## gas-phase reaction HfCl3(Me-amd) → HfCl3 + Me-amd, Me-amd: N,N'-dimethylacetamidinato
ωB97M-V//PBE0-D3(BJ) results
remark: not checked against measurements; unsure, as CCSD(T) disagrees
DH_298 (bond dissociation enthalpy): 491.6 kJ mol⁻¹
Gibbs free energy change of the reaction at 298 K and 1 bar: 441 kJ mol⁻¹
Gibbs free energy change of the reaction at 500 K and 1 bar: 404 kJ mol⁻¹
Gibbs free energy change of the reaction at 700 K and 1 bar: 368 kJ mol⁻¹

## gas-phase reaction GeH3Et → GeH3 + Et
PBE0-D3(BJ) results
DH_298 (bond dissociation enthalpy): 300.5 kJ mol⁻¹
ΔrS(298 K, 1 bar): 174 J/(mol K)

## gas-phase reaction Ti(NMe2)3(OEt) → Ti(NMe2)2(OEt) + NMe2
ωB97M-V//PBE0-D3(BJ) results
remark: not checked against measurements; unsure, as CCSD(T) disagrees
DH_298 (bond dissociation enthalpy): 307.7 kJ mol⁻¹
Gibbs free energy change of the reaction at 298 K and 1 bar: 248 kJ mol⁻¹
Gibbs free energy change of the reaction at 500 K and 1 bar: 207 kJ mol⁻¹
Gibbs free energy change of the reaction at 700 K and 1 bar: 166 kJ mol⁻¹

## gas-phase reaction PCl2(hmds) → PCl2 + hmds, hmds: bis(trimethylsilyl)amido
ωB97M-V//PBE0-D3(BJ) results
remark: not checked against measurements
DH_298 (bond dissociation enthalpy): 363.7 kJ mol⁻¹
Gibbs free energy change of the reaction at 298 K and 1 bar: 298 kJ mol⁻¹
Gibbs free energy change of the reaction at 500 K and 1 bar: 253 kJ mol⁻¹
Gibbs free energy change of the reaction at 700 K and 1 bar: 209 kJ mol⁻¹

## gas-phase reaction ZnHBr → ZnH + Br
PBE0-D3(BJ) results
DH_298 (bond dissociation enthalpy): 392.4 kJ mol⁻¹
ΔrS(298 K, 1 bar): 123 J/(mol K)

## gas-phase reaction MgCp2(NCMe) → MgCp2 + MeCN, NCMe: acetonitrile
PBE0-D3(BJ) results
remark: not checked against measurements
DH_298 (bond dissociation enthalpy): 18.8 kJ mol⁻¹
ΔrS(298 K, 1 bar): 106 J/(mol K)

## gas-phase reaction SiH3 → SiH2 + H
ωB97M(2)//PBE0-D3(BJ) results
DH_298 (bond dissociation enthalpy): 286.4 kJ mol⁻¹

## the gas-phase reaction Sn(NMe2)(OH)3 → Sn(NMe2)(OH)2 + OH
ωB97M-V//PBE0-D3(BJ) results
remark: not checked against measurements; unsure, as CCSD(T) disagrees
DH_298 (bond dissociation enthalpy): 358.9 kJ mol⁻¹
Gibbs free energy change of the reaction at 298 K and 1 bar: 313 kJ mol⁻¹
Gibbs free energy change of the reaction at 500 K and 1 bar: 281 kJ mol⁻¹
Gibbs free energy change of the reaction at 700 K and 1 bar: 249 kJ mol⁻¹

## gas-phase reaction ZnCl(NMe2) → ZnCl + NMe2
PBE0-D3(BJ) results
remark: not checked against measurements
DH_298 (bond dissociation enthalpy): 260.2 kJ mol⁻¹
ΔrS(298 K, 1 bar): 164 J/(mol K)

## gas-phase reaction Pt(C5Me5)Me3 → PtMe3 + C5Me5
PBE0-D3(BJ) results
remark: not checked against measurements
DH_298 (bond dissociation enthalpy): 297.5 kJ mol⁻¹
ΔrS(298 K, 1 bar): 228 J/(mol K)

## gas-phase reaction SnMe(NMe2)3 → SnMe(NMe2)2 + NMe2
ωB97M-V//PBE0-D3(BJ) results
remark: not checked against measurements
DH_298 (bond dissociation enthalpy): 249.9 kJ mol⁻¹
Gibbs free energy change of the reaction at 298 K and 1 bar: 191 kJ mol⁻¹
Gibbs free energy change of the reaction at 500 K and 1 bar: 149 kJ mol⁻¹
Gibbs free energy change of the reaction at 700 K and 1 bar: 107 kJ mol⁻¹

## gas-phase reaction Ru(C6H6)(dmbd) → Ru(C6H6) + dmbd, dmbd: 2,3-dimethylbutadiene
ωB97M(2)//PBE0-D3(BJ) results
remark: not checked against measurements; far from the other functionals
DH_298 (bond dissociation enthalpy): 400.7 kJ mol⁻¹